Simulation summary

compound	symmetry	theory	result	measured
Na2Si2O5	P2_1	DFT-r2SCAN	ρ_calc 2.58 g/cm3; E_hull (compound itself excluded from the hull) -10 meV/atom; energy of cohesion 5.58 eV per atom	Na2Si2O5 (phase not stated): density 2.496 g/cm³
iron oxide Fe3O4	Imma	r2SCAN+U	ρ_calc 5.11 g/cm3	Fe3O4 (magnetite, Fd-3m): density 5.17 g/cm³